- hafnium tantalum oxide HfTaO4 (space group I4_1md, No. 109), on the lattice of HfVO4: PBEsol calculated bandgap 0.0 eV
- Al2Se2ClBr (space group Cm), on the lattice of Al2Te2ClBr: HISS+SOC calculated bandgap 4.2 eV
- TaCrC (space group P3m1): PBEsol density of electronic states g(E) within roughly 0.2 eV on either side of the Fermi level 0.433 states/eV per atom, Fermi-surface average of v_F 3.951 10⁵ m/s
- L12 Ni3Pd: PBEsol lowest zone-center optical phonon frequency (negative if imaginary) 170.9 cm^-1
- perovskite GdScO3, +3% uniaxial strain along [100]: PBEsol largest Sc–ligand distance in the first coordination shell 2.134 angstrom, mean ε_trans -0.970 %
- Cs3H2F (space group Immm), +0.75% biaxial strain in the (001) plane: r2SCAN+D3(BJ) calculated bandgap 3.2 eV
- TaPt2Ni (space group I-4m2): EAM (force field) G_H 44.43 GPa, E_VRH 125.1 GPa, C11 236.7 GPa, C12 220.5 GPa, C13 214.4 GPa, C33 274.4 GPa
- YAgGe2S4 (space group P2/m): RS-DDH calculated direct band gap 1.394 eV
- intermetallic NbCu2 (space group P6/mmm, No. 191): vdW-DF density of electronic states g(E) within roughly 0.4 eV on either side of the Fermi level 0.408 states/eV per atom
- intermetallic Y3Cd2Ag (space group P4/mmm, No. 123): PET-MAD-S 1.6 (machine-learned potential) (remark: without LO-TO splitting) highest Γ-point phonon frequency 153 cm^-1
- Ag2TeI4 (space group I4/m, No. 87), -1.6% biaxial strain in the (100) plane: r2SCAN+D3(BJ)-ATM cell volume per atom 35 Å3/atom
- Ba2Sr2AsSbI2 (space group P2/m, No. 10), on the lattice of Ba2Sr2AsSbBr2: HSE06 calculated bandgap 1.4 eV
- intermetallic Sc2PdCuAl4 (space group Amm2, No. 38), on the lattice of Y2PdCuAl4: PBEsol electron-phonon interaction constant lambda 0.240, electronic mean free path at T = 300 K 8.634 nm
- tin silicide SnSi4 (space group I-4m2, No. 119): r2SCAN lowest zone-center optical phonon frequency (negative if imaginary) 64.69 cm^-1
- CdNiOS (space group P4/nmm, No. 129): LDA density of electronic states g(E) within roughly 0.2 eV on either side of the Fermi level 0.502 states/eV per atom
- sodium manganese tin sulfide Na2MnSnS4 (space group I-4, No. 82), +3% biaxial strain in the (001) plane, other dimensions held: LDA magnetic moment per atom 0.0 μ_B/atom
- intermetallic MnPtNi4 (space group Cmmm, No. 65), -0.75% uniaxial strain along [100]: SevenNet-l3i5 (machine-learned potential) (remark: without LO-TO splitting) highest Γ-point phonon frequency 244 cm^-1
- V2Pd (space group Fmmm): r2SCAN+SOC lowest zone-center optical phonon frequency (negative if imaginary) 67.94 cm^-1
- Sc4Rh4Te3S (space group P-43m): PET-OMat-S (machine-learned potential) cell volume per atom 20 Å3/atom
- intermetallic NbPtAl2 (space group P4/mmm, No. 123), +1.5% uniaxial strain along [001]: SCAN (remark: doubtful: it relaxed to a cell whose proportions differ from the given one's by over 8%) cell volume per atom 15 Å3/atom
- rubidium lanthanum iodide Rb3LaI6 (space group C2/m, No. 12): PBEsol+SOC calculated bandgap 2.9 eV
- Ti2Ni2GeSi (space group P4mm, No. 99): r2SCAN density of electronic states g(E) within roughly 0.2 eV on either side of the Fermi level 0.482 states/eV per atom, direction-averaged Drude plasma frequency 2.136 eV, free-carrier plasma energy in the ab plane 2.159 eV, intraband plasma frequency ω_p (E ∥ c) 2.091 eV, direction-averaged resistivity scaling figure of merit (ρ_0λ) 27.80 10⁻¹⁶ Ω m², ρ_0λ within the basal plane 30.14 10⁻¹⁶ Ω m²
- Mo2WRuCN (space group C2): LDA density of electronic states g(E) within roughly 0.4 eV on either side of the Fermi level 0.661 states/eV per atom
- Ga5N3As2 (space group R3m, No. 160), at 7.5 GPa: MACE-MPA-0 (machine-learned potential) (remark: doubtful: it relaxed to a cell whose proportions differ from the given one's by over 8%; without LO-TO splitting) highest Γ-point phonon frequency 632 cm^-1